Crystal  Symmetry  Case  Method  Substitution energy [eV]
Hf2GeSiO8  C2  Ta atom occupying a Hf lattice site (TaHf) (site 2 of 2), 1 in 4  SevenNet-0+D3(BJ) (machine-learned potential)  3.10
MoVSe4  P-6m2  Bi substituting for Mo, 1 in 4  PBE+D3(BJ)  4.94
AlBN2  Cm  O substituting for N (4-fold site), 1 in 16  rev-vdW-DF2  -0.18
tetragonal ZrOS  P4/nmm  As substituting for S, 1 in 8  PBE  2.54